DFT results

r²SCAN+rVV10 gives an I atom (bonded to H, and to Hf of the surface) of intact adsorbed HI on hydroxylated monoclinic HfO2(-111), with 2.3 terminal OH and 2.3 bridging OH per nm² (coverage 0.76 per nm²) (remark: at best metastable, as a reacted form is lower) a d(I–H) of 1.63 angstrom, an interatomic distance of the I-Hf bond (adsorbate to substrate) of 3.34 angstrom and a z coordinate relative to the highest non-hydrogen atom of the slab without adsorbate of 1.4 angstrom.